cubic Fe (iron) [No. 229], N_i at the pure screw dislocation, b = (1/2)⟨111⟩,, b = 1/2⟨111⟩, ξ ∥ ⟨111⟩, defect repeated periodically every 7.4 Å along the line | RPBE (remark: functionals differ widely in iron) | local magnetic moment of N at the dislocation core (Hirshfeld partitioning): 0.05 Bohr magnetons
gas-phase ion-pair formation e⁻ + AlMe3(CO) → AlMe2(CO)⁺ + CH3⁻ + e⁻ | CCSD(T)//ωB97X-D3(BJ) (remark: not checked against measurements) | thermochemical threshold E_th(0 K): 9.23 eV